compound  case  method  remark  result
pair of neutral F and Ru atoms in vacuum  lowest-energy electronic solution found, classical scattering integral over the repulsive part of the pair potential, Ru impact on F at rest, energy as E_lab  scalar-relativistic r2SCAN  not checked against measurements  nuclear stopping power per unit atomic number density at 632 eV 457 eV Å²; nuclear stopping power per unit atomic number density at 1896 eV 829 eV Å²; nuclear stopping power per unit atomic number density at 6320 eV 1450 eV Å²; nuclear stopping power per unit atomic number density at 18960 eV 2010 eV Å²
pair of neutral C and Rb atoms in vacuum  lowest-energy electronic solution found, classical scattering integral over the repulsive part of the pair potential, C impact on Rb at rest, energy as E_lab  scalar-relativistic r2SCAN  not checked against measurements  nuclear stopping power per unit atomic number density at 114 eV 63.7 eV Å²; nuclear stopping power per unit atomic number density at 342 eV 107 eV Å²; nuclear stopping power per unit atomic number density at 1141 eV 159 eV Å²; nuclear stopping power per unit atomic number density at 3422 eV 202 eV Å²